Relaxed structures from a DFT study of an adlayer of atomic O on Al-terminated Ni2Al3(10-11)

They can include metastable forms and reference structures, such as a clean host or a free molecule. Learned potentials proposed many of the starting structures, and made any amorphous part.

A slab (Al60Ni30O17), relaxed in rev-vdW-DF2 with the first 50 atoms held:
107
Lattice="11.7163 0 0 -5.5533 10.3166 0 0 0 22.5" pbc="T T F"
Al 5.361 1.13 6
Al 1.908 3.193 6
Al -1.546 5.256 6
Al 6.716 7.32 6
Al 3.262 9.383 6
Al 2.685 0.572 6.107
Al 8.154 1.882 6.054
Al -0.769 2.635 6.107
Al 4.7 3.946 6.054
Al 7.493 4.698 6.107
Al 1.246 6.009 6.054
Al 4.039 6.762 6.107
Al -2.208 8.072 6.054
Al 0.585 8.825 6.107
Al 6.055 10.136 6.054
Ni 9.837 0.777 7.418
Ni 6.383 2.841 7.418
Ni 2.929 4.904 7.418
Ni -0.524 6.967 7.418
Ni -3.978 9.031 7.418
Ni 7.162 0.221 7.528
Ni 3.708 2.284 7.528
Ni 0.254 4.348 7.528
Ni -3.2 6.411 7.528
Ni 5.063 8.474 7.528
Al 2.598 0.427 8.839
Al -0.856 2.49 8.839
Al 7.407 4.553 8.839
Al 3.953 6.617 8.839
Al 0.499 8.68 8.839
Al 5.391 1.179 8.892
Al 8.184 1.932 8.946
Al 1.937 3.243 8.892
Al 4.73 3.995 8.946
Al -1.517 5.306 8.892
Al 1.276 6.059 8.946
Al 6.746 7.369 8.892
Al -2.178 8.122 8.946
Al 3.292 9.433 8.892
Al 6.085 10.185 8.946
Ni 7.074 0.074 10.257
Ni 3.62 2.138 10.257
Ni 0.166 4.201 10.257
Ni -3.287 6.264 10.257
Ni 4.975 8.328 10.257
Ni 0.945 1.582 10.366
Ni 9.207 3.645 10.366
Ni 5.753 5.708 10.366
Ni 2.299 7.771 10.366
Ni -1.155 9.835 10.366
Al 8.026 1.875 11.644
Al -2.266 7.895 11.631
Al 0.474 8.658 11.598
Al -0.871 2.473 11.679
Al 4.654 3.832 11.693
Al 1.166 5.836 11.668
Al 2.626 0.467 11.764
Al 7.496 4.663 11.769
Al 4.033 6.822 11.82
Al 6.78 7.419 11.792
Al 3.267 9.479 11.797
Al 5.945 9.994 11.759
Al 5.463 1.185 11.894
Al 1.939 3.235 11.923
Al -1.49 5.254 11.892
Ni 0.816 1.356 13.044
Ni 3.045 5.119 13.008
Ni 5.634 5.608 13.008
Ni -0.439 7.045 13.033
Ni 2.082 7.582 12.957
Ni -1.371 9.488 13.027
Ni 9.684 0.888 13.132
Ni -3.886 9.087 13.119
Ni 6.505 3.158 13.167
Ni 9.089 3.4 13.152
O 5.782 0.384 13.657
Al 1.989 10.178 14.134
Al -0.61 2.656 14.365
Al -2.286 7.553 14.5
Al 6.455 7.512 14.589
Al -0.823 5.423 14.811
Al 2.288 1.983 14.942
Al 3.532 7.695 14.881
Al 11.51 0.061 15.012
O 5.564 3.224 15.049
Al 4.509 4.658 15.034
Al 5.525 1.49 15.114
Al 7.839 4.725 15.098
O 0.2 4.012 15.185
O 6.303 5.784 15.163
O -2.497 5.921 15.247
Al 0.343 7.927 15.158
O 5.132 8.616 15.2
O -3.773 8.302 15.294
O 2.003 8.695 15.274
O 2.852 3.655 15.419
Al 1.785 5.113 15.37
O 3.824 1.058 15.498
Al 8.661 2.118 15.465
O 7.242 1.017 15.556
O 10.354 1.39 15.606
Al -2.67 9.812 15.602
O 3.426 6.071 15.692
O -1.264 8.629 15.745
O 1.4 0.534 15.88
O 0.514 6.308 15.885
O 8.28 3.562 16.304

A slab (Al60Ni30O17), relaxed in rev-vdW-DF2 with the first 50 atoms held:
107
Lattice="11.7163 0 0 -5.5533 10.3166 0 0 0 22.5" pbc="T T F"
Al 5.361 1.13 6
Al 1.908 3.193 6
Al -1.546 5.256 6
Al 6.716 7.32 6
Al 3.262 9.383 6
Al 2.685 0.572 6.107
Al 8.154 1.882 6.054
Al -0.769 2.635 6.107
Al 4.7 3.946 6.054
Al 7.493 4.698 6.107
Al 1.246 6.009 6.054
Al 4.039 6.762 6.107
Al -2.208 8.072 6.054
Al 0.585 8.825 6.107
Al 6.055 10.136 6.054
Ni 9.837 0.777 7.418
Ni 6.383 2.841 7.418
Ni 2.929 4.904 7.418
Ni -0.524 6.967 7.418
Ni -3.978 9.031 7.418
Ni 7.162 0.221 7.528
Ni 3.708 2.284 7.528
Ni 0.254 4.348 7.528
Ni -3.2 6.411 7.528
Ni 5.063 8.474 7.528
Al 2.598 0.427 8.839
Al -0.856 2.49 8.839
Al 7.407 4.553 8.839
Al 3.953 6.617 8.839
Al 0.499 8.68 8.839
Al 5.391 1.179 8.892
Al 8.184 1.932 8.946
Al 1.937 3.243 8.892
Al 4.73 3.995 8.946
Al -1.517 5.306 8.892
Al 1.276 6.059 8.946
Al 6.746 7.369 8.892
Al -2.178 8.122 8.946
Al 3.292 9.433 8.892
Al 6.085 10.185 8.946
Ni 7.074 0.074 10.257
Ni 3.62 2.138 10.257
Ni 0.166 4.201 10.257
Ni -3.287 6.264 10.257
Ni 4.975 8.328 10.257
Ni 0.945 1.582 10.366
Ni 9.207 3.645 10.366
Ni 5.753 5.708 10.366
Ni 2.299 7.771 10.366
Ni -1.155 9.835 10.366
Al -2.325 7.947 11.618
Al 0.466 8.667 11.588
Al 8.059 1.904 11.715
Al -0.84 2.478 11.706
Al 4.688 3.825 11.67
Al -1.464 5.311 11.75
Al 1.221 5.816 11.703
Al 5.934 9.994 11.736
Al 2.62 0.469 11.768
Al 7.535 4.685 11.811
Al 3.965 6.752 11.811
Al 6.741 7.422 11.824
Al 3.252 9.483 11.839
Al 5.472 1.2 11.903
Al 1.939 3.212 11.924
Ni 0.788 1.339 13.022
Ni 5.634 5.63 12.966
Ni -0.503 7.058 12.967
Ni 2.054 7.63 12.963
Ni 3.065 5.026 13.077
Ni -3.912 9.126 13.122
Ni -1.396 9.493 13.057
Ni 9.728 0.89 13.161
Ni 6.543 3.211 13.206
Ni 9.289 3.447 13.227
O 5.708 0.417 13.668
Al 1.839 10.024 14.181
Al -1.142 5.228 14.509
Al -2.423 7.504 14.471
Al -0.476 2.625 14.564
Al 6.316 7.331 14.705
O 3.158 3.744 14.986
Al 3.407 7.665 14.966
Al 5.965 10.251 14.991
Al 5.521 1.567 15.116
Al 2.201 2.125 15.064
Al 4.677 4.802 15.113
O -2.721 5.862 15.138
Al 0.215 7.731 15.138
O 5.786 3.321 15.165
O -3.918 8.295 15.16
O 5.042 8.555 15.219
Al 7.608 4.642 15.338
Al 8.677 2.018 15.434
Al 1.803 4.936 15.382
O 1.819 8.57 15.406
Al -2.652 9.863 15.424
O 7.224 0.961 15.533
O 3.811 1.155 15.537
O 10.348 1.265 15.575
O 0.851 3.341 15.602
O 0.292 5.946 15.584
O 6.219 5.791 15.682
O -1.369 8.524 15.706
O 1.396 0.496 15.809
O 3.302 6.055 15.784
O 8.389 3.454 16.325

A slab (Al60Ni30O19), relaxed in rev-vdW-DF2 with the first 50 atoms held:
109
Lattice="11.7163 0 0 -5.5533 10.3166 0 0 0 22.5" pbc="T T F"
Al 5.361 1.13 6
Al 1.908 3.193 6
Al -1.546 5.256 6
Al 6.716 7.32 6
Al 3.262 9.383 6
Al 2.685 0.572 6.107
Al 8.154 1.882 6.054
Al -0.769 2.635 6.107
Al 4.7 3.946 6.054
Al 7.493 4.698 6.107
Al 1.246 6.009 6.054
Al 4.039 6.762 6.107
Al -2.208 8.072 6.054
Al 0.585 8.825 6.107
Al 6.055 10.136 6.054
Ni 9.837 0.777 7.418
Ni 6.383 2.841 7.418
Ni 2.929 4.904 7.418
Ni -0.524 6.967 7.418
Ni -3.978 9.031 7.418
Ni 7.162 0.221 7.528
Ni 3.708 2.284 7.528
Ni 0.254 4.348 7.528
Ni -3.2 6.411 7.528
Ni 5.063 8.474 7.528
Al 2.598 0.427 8.839
Al -0.856 2.49 8.839
Al 7.407 4.553 8.839
Al 3.953 6.617 8.839
Al 0.499 8.68 8.839
Al 5.391 1.179 8.892
Al 8.184 1.932 8.946
Al 1.937 3.243 8.892
Al 4.73 3.995 8.946
Al -1.517 5.306 8.892
Al 1.276 6.059 8.946
Al 6.746 7.369 8.892
Al -2.178 8.122 8.946
Al 3.292 9.433 8.892
Al 6.085 10.185 8.946
Ni 7.074 0.074 10.257
Ni 3.62 2.138 10.257
Ni 0.166 4.201 10.257
Ni -3.287 6.264 10.257
Ni 4.975 8.328 10.257
Ni 0.945 1.582 10.366
Ni 9.207 3.645 10.366
Ni 5.753 5.708 10.366
Ni 2.299 7.771 10.366
Ni -1.155 9.835 10.366
Al 8.109 1.738 11.608
Al -2.226 7.965 11.61
Al 0.477 8.689 11.636
Al 2.57 0.518 11.712
Al 5.419 1.211 11.733
Al -0.855 2.549 11.694
Al 7.465 4.582 11.658
Al 1.155 5.894 11.664
Al 5.987 9.966 11.71
Al 4.576 3.824 11.774
Al -1.461 5.382 11.85
Al 4.079 6.654 11.815
Al 6.789 7.332 11.832
Al 3.262 9.461 11.873
Al 1.893 3.252 11.992
Ni 9.924 0.947 13.025
Ni 6.478 2.891 12.969
Ni 2.162 7.44 12.973
Ni -3.84 9.092 12.953
Ni -1.337 9.752 13.018
Ni 0.658 1.429 13.089
Ni 5.831 5.446 13.071
Ni 8.905 3.261 13.168
Ni 2.967 5.032 13.185
Ni -0.449 7.285 13.166
O -1.558 4.761 13.547
O 2.665 9.346 13.697
O 3.579 0.83 14.435
Al 5.167 1.568 14.496
Al 0.882 9.09 14.616
Al 7.676 6.379 14.687
Al 6.352 9.313 14.693
Al 0.918 3.523 14.75
Al 7.993 1.617 14.924
O -3.954 8.178 14.948
O -0.71 8.349 14.919
Al 4.871 6.424 15.009
O 6.507 0.522 15.146
Al 10.796 1.528 15.195
Al 1.925 6.447 15.153
Al 3.485 3.899 15.289
Al 6.476 3.993 15.263
Al -1.233 4.995 15.265
O 4.958 8.261 15.282
Al 3.435 9.165 15.322
O 0.558 5.316 15.414
O 4.983 3.028 15.646
O -0.719 3.238 15.648
O -2.418 6.327 15.639
O 0.514 0.469 15.717
Al -2.282 8.298 15.736
O 9.3 0.565 15.766
Al 2.357 0.841 15.776
O 2.2 2.732 15.836
O 7.857 3.114 15.827
O 6.384 5.725 15.846
O 2.01 8.185 15.846
O 3.451 5.651 15.911
O -2.59 9.751 16.639

A slab (Al60Ni30O19), relaxed in rev-vdW-DF2 with the first 50 atoms held:
109
Lattice="11.7163 0 0 -5.5533 10.3166 0 0 0 22.5" pbc="T T F"
Al 5.361 1.13 6
Al 1.908 3.193 6
Al -1.546 5.256 6
Al 6.716 7.32 6
Al 3.262 9.383 6
Al 2.685 0.572 6.107
Al 8.154 1.882 6.054
Al -0.769 2.635 6.107
Al 4.7 3.946 6.054
Al 7.493 4.698 6.107
Al 1.246 6.009 6.054
Al 4.039 6.762 6.107
Al -2.208 8.072 6.054
Al 0.585 8.825 6.107
Al 6.055 10.136 6.054
Ni 9.837 0.777 7.418
Ni 6.383 2.841 7.418
Ni 2.929 4.904 7.418
Ni -0.524 6.967 7.418
Ni -3.978 9.031 7.418
Ni 7.162 0.221 7.528
Ni 3.708 2.284 7.528
Ni 0.254 4.348 7.528
Ni -3.2 6.411 7.528
Ni 5.063 8.474 7.528
Al 2.598 0.427 8.839
Al -0.856 2.49 8.839
Al 7.407 4.553 8.839
Al 3.953 6.617 8.839
Al 0.499 8.68 8.839
Al 5.391 1.179 8.892
Al 8.184 1.932 8.946
Al 1.937 3.243 8.892
Al 4.73 3.995 8.946
Al -1.517 5.306 8.892
Al 1.276 6.059 8.946
Al 6.746 7.369 8.892
Al -2.178 8.122 8.946
Al 3.292 9.433 8.892
Al 6.085 10.185 8.946
Ni 7.074 0.074 10.257
Ni 3.62 2.138 10.257
Ni 0.166 4.201 10.257
Ni -3.287 6.264 10.257
Ni 4.975 8.328 10.257
Ni 0.945 1.582 10.366
Ni 9.207 3.645 10.366
Ni 5.753 5.708 10.366
Ni 2.299 7.771 10.366
Ni -1.155 9.835 10.366
Al 8.087 1.744 11.611
Al -2.282 7.969 11.594
Al 0.478 8.651 11.585
Al -0.861 2.527 11.68
Al 7.468 4.585 11.668
Al 1.16 5.892 11.655
Al 5.994 9.984 11.694
Al 2.612 0.545 11.794
Al 5.404 1.187 11.792
Al 4.55 3.834 11.778
Al -1.477 5.379 11.816
Al 4.071 6.674 11.817
Al 6.786 7.352 11.824
Al 3.248 9.474 11.871
Al 1.863 3.27 12.037
Ni 9.939 0.914 13.036
Ni 6.456 2.929 12.984
Ni 5.813 5.474 13.042
Ni 2.154 7.474 12.96
Ni -3.858 9.123 12.981
Ni -1.246 9.594 12.977
Ni 0.654 1.439 13.114
Ni -0.408 7.206 13.112
Ni 8.947 3.206 13.164
Ni 2.934 5.069 13.195
O -1.736 4.885 13.533
O 2.525 9.424 13.681
Al 5.067 1.67 14.523
Al 0.791 9.223 14.55
O 3.314 1.684 14.592
Al 6.17 9.505 14.633
Al 7.51 6.575 14.65
O -0.888 8.633 14.764
Al 0.715 3.71 14.898
Al 4.714 6.497 14.916
Al 7.858 1.743 14.951
O -4.151 8.366 14.961
Al 1.771 6.547 15.121
O 6.392 0.627 15.192
Al 10.606 1.668 15.203
Al 3.347 3.657 15.193
Al -1.454 5.146 15.248
O 4.813 8.353 15.223
Al 6.395 4.16 15.276
Al 3.301 9.261 15.314
O 0.344 5.495 15.402
O -2.56 6.548 15.573
Al -2.446 8.523 15.622
O 0.324 0.634 15.744
O 4.981 3.18 15.703
O -0.938 3.391 15.661
O 3.276 5.616 15.672
O 9.138 0.666 15.782
Al 2.123 1.122 15.831
O 7.809 3.29 15.79
O 6.241 5.898 15.813
O 1.858 8.274 15.823
O 1.887 2.994 16.085
O -2.675 10.008 16.489
